Simulation summary

crystal; symmetry; case; method; ionization potential [eV]
orthorhombic LaScO3; -; (100)-oriented surface, t_film = 11.5 Å; PBE; 5.44
Al1 Li1 O2; P41212, #92; (001)-oriented surface, t_film = 6.3 Å; HSE06@PBE; 7.66